Simulation summary

PbGeO4 in P-42_1m, no. 113, in the unit cell of SnGeO4 by r2SCAN -> mean distance to the nearest neighbour 1.890 Å, mean distance from the Pb site to its 6 nearest neighbours 2.091 Å
ScInCdSe3 in Cmcm, on the lattice of ScInZnSe3 by PBEsol -> mean distance to the nearest neighbour 2.678 Å, mean distance from the Cd site to its 4 nearest neighbours 2.578 Å